{"compound": "Σ19 (331)[1-10] symmetric tilt grain boundary in fcc Ag", "method": "r2SCAN meta-GGA", "shortest Ag-Ag distance [Å]": 2.75}